dehydrated amorphous SiO₂ with 1.4 free OH groups per nm² and strained, exposed Si atoms, reaction MoO2Cl2 → MoO2Cl2* (in which the surface's O-Si bond parts) at a full inhibitor layer of (dimethylamino)trimethylsilane (bound by SiMe3(NMe2) → SiC3H9* + C2H6N*; 0.7 per nm²), 1.45 nm² supercell by optB88-vdW//r2SCAN+rVV10 (remark: not checked against measurements; an unconfirmed saddle; one patch of a glass that a learned potential made; the slab has a lower form) -> apparent barrier (transition state vs. separated reactants) -0.12 eV, surface reaction barrier starting from the adsorbed state 0.89 eV
gaseous CrO2H(OiPr), name: hydrido(isopropoxo)dioxochromium by ωB97X-D3(BJ) -> shortest center-to-ligand Cr-O distance 1.545 Å, max. central atom-ligand distance d(Cr-O) 1.706 Å, central atom–ligand distance d(Cr–H) 1.553 Å, smallest hydrogen–chromium–oxygen angle 101 °, widest H–Cr–O angle 106 °, minimum bond angle θ(O–Cr–O) 113 °
Ir (#225), isolated 2.32 nm thick (110) slab, 17 ML, T = 300 K, I ∥ [1-10] by RPBE on rescaled r2SCAN geometries (remark: not checked against measurements) -> ballistic electrical conductance per unit width with a rigid -0.2 eV shift of the Fermi level 42.8 G₀/nm, ballistic electrical conductance per unit width with a rigid -0.1 eV shift of the Fermi level 44.6 G₀/nm, ballistic electrical conductance per unit width with a rigid +0.1 eV shift of the Fermi level 47.3 G₀/nm, ballistic electrical conductance per unit width with a rigid +0.2 eV shift of the Fermi level 48.3 G₀/nm
Σ3 (112)[1-10] symmetric tilt grain boundary in rock-salt ZrN by r2SCAN (remark: not checked against measurements) -> specific grain boundary energy 2.204 J/m², Vxs/A 0.45 Å
bond scission of adsorbed CH₂CO that gives CH₂C* and O* on ruthenium (10-15) by RPBE//rev-vdW-DF2 (remark: not checked against measurements) -> energy change of the surface reaction, each species adsorbed on its own -1.12 eV
amorphous Al₂O₃ layer between (110)-oriented molybdenum electrodes with an additional 6.2 oxygen atoms per square nanometre, O atom (bonded to 1 Al at 1.83 Å and 4 Mo at 2.21 to 2.54 Å; 1.2 Å outside the electrode's outer plane) in a stack by PBEsol ΔSCF on r2SCAN geometries (remark: atoms' shifts narrowly missed their lab check; one small model of the interface; the stack has a lower, rebuilt form; the shift's zero is unsure by a few tenths of an eV) -> ΔEB(O 1s) relative to the a-Al₂O₃ average taken 3–5.5 Å from the metal electrode -0.84 eV, O 1s binding energy shift due to initial-state effects, relative to the mean over O atoms in the amorphous Al₂O₃ lying 3 to 5.5 Å from the metal 0.81 eV, O 1s final-state shift vs. the mean BE in a-Al₂O₃ at 3–5.5 Å from the metal -1.65 eV
polar orthorhombic (Pca21) Hf0.5Zr0.5O2 with La on 6.25% of the cation sites and compensating vacancies on 1.56% of the O sites, (111) film at -2% biaxial strain, one quasi-random Hf15Zr15La2O63 cell, single domain, axis 1 the long one and 3 along the polarization as counted from fluorite by r2SCAN+rVV10 (remark: not checked against measurements) -> 33 component of the piezoelectric stress tensor e -2.24 C/m2, 31 component of the piezoelectric stress tensor e -1.25 C/m2, 32 component of the piezoelectric stress tensor e -2.27 C/m2, 15 component of the piezoelectric stress tensor e -0.85 C/m2, 24 component of the piezoelectric stress tensor e 0.64 C/m2
gas-phase protolysis CoCp2 + N2H4 → Co(NH2NH)Cp + CpH by r2SCAN-D4//ωB97X-D3(BJ) (remark: the same calculation in ωB97M-V missed its lab check on transition metals' reaction enthalpies) -> ΔrH(298 K) 98.3 kJ/mol
initial complex of MoF₅ with Al(CH₃)₂Cl on the gas-phase ligand-exchange pathway to MoClF₄ + Al(CH₃)₂F, spin doublet by ωB97X-D3(BJ) (ωB97X-V for some structures) -> entropy difference ΔS vs. free reactants (298 K, 1 bar) -185.4 J/(mol K)
one HF molecule on free-standing graphene with a single-ring six-atom vacancy cluster edged by 6 C-H groups (one H per rim carbon) by HSE06-D3(BJ) on r2SCAN+rVV10 geometries (remark: r2SCAN+rVV10 missed its lab check on the few such cases measured; partly strain, at r2SCAN+rVV10's lattice constant) -> saddle-point energy for passage through the sheet, referenced to the gas phase 0.82 eV, permeation barrier height E(TS) − E(physisorbed) 0.99 eV
an isolated pair of neutral Na and Co atoms, lowest electronic state found, relative to the separate atoms by scalar-relativistic Hartree-Fock (remark: not checked against measurements) -> pair interaction energy at an interatomic distance of 0.45 Å 803.1 eV, pair interaction energy at an interatomic distance of 0.5 Å 584.8 eV, pair interaction energy at an interatomic distance of 0.6 Å 334.9 eV, pair interaction energy at an interatomic distance of 0.7 Å 207.5 eV, pair interaction energy at an interatomic distance of 0.8 Å 133.4 eV, pair interaction energy at an interatomic distance of 0.9 Å 85.20 eV
a-In-Zn-O (cation ratio In:Zn = 5:1), In atom (neighbours O at 2.03, 2.09, 2.10, 2.13 and 2.32 Å; nearest metal In at 3.10 Å; 2.57 Å from the defect) at interstitial H (charge +1; as a hydroxyl; nearest metals In at 2.6 Å, In at 2.7 Å, In at 2.9 Å, In at 3.0 Å and In at 3.2 Å) by HSE06 on r2SCAN geometries (remark: such values missed their lab check, which had only other elements; a learned potential made the glass) -> C_Q (e²qQ/h) of ¹¹⁵In -320 MHz, quadrupole asymmetry parameter η 0.36
bare Mo(110) slab, reaction Mo(NMe2)4 → C8H23MoN4* + H* (by C-H scission; Mo(NMe2)4 = tetrakis(dimethylamido)molybdenum) at a full inhibitor layer of aniline (bound by aniline → C6H6N* + ½ H2; 2.6 per nm²), less one molecule per cell,, 1.54 nm² supercell by rev-vdW-DF2//r2SCAN+rVV10 (remark: not checked against measurements; its electronic state is in doubt) -> surface reaction barrier starting from the adsorbed state 0.60 eV
Ni₂Si (nickel silicide) (#62), freestanding [001]-oriented nanowire, 0.48 nm in diameter,, 12 atoms per unit cell, composition Ni₈Si₄, T = 300 K, transport along the wire axis by PBEsol on rescaled r2SCAN geometries (remark: not checked against measurements; functionals differ widely on its moments; its moments gain little, and may vanish with more k-points) -> ballistic conductance 2.16 G₀, G_ballistic/A 0.919 ×10¹⁵ S/m², Sharvin conductance per unit area relative to the bulk value 1.50, electrical conductivity normalized to the bulk value for the same constant relaxation time 1.24
a-In-Ga-O (cation ratio In:Ga = 1:5), Ga atom (bonded to 4 O; to 5 O without the defect; 2.18 Å from the defect) at an O vacancy holding one H (charge +1; as H on metal; the missing O was bonded to 3 Ga; nearest metals Ga at 1.8 Å, Ga at 1.8 Å, Ga at 2.2 Å, Ga at 3.5 Å and Ga at 3.9 Å) by r2SCAN (remark: such values missed their lab check; a learned potential made the glass; the sign means little, as η is near 1) -> ⁷¹Ga quadrupole coupling constant (C_Q) 10.6 MHz, quadrupole asymmetry parameter η 0.98
amorphous InGaZnO_x (In/Ga/Zn molar ratio 3/1/2), Ga atom (bonded to 4 O at 1.82 to 1.89 Å), melt-quench model no. 7, without defects by r2SCAN with semicore states (remark: such values missed their lab check; a learned potential made the glass) -> ⁷¹Ga quadrupole coupling constant (C_Q) 9.3 MHz